Σ5 (001) twist grain boundary in CsCl-type RhAl by r2SCAN => minimum Al–Al separation 2.76 Å, min. Al-Rh interatomic distance, d<sub>min</sub> 2.35 Å, minimum Rh–Rh separation 2.89 Å
Σ3 [1-10] (110)/(114) asymmetric tilt boundary in fcc aluminum by r2SCAN => minimum Al–Al separation 2.73 Å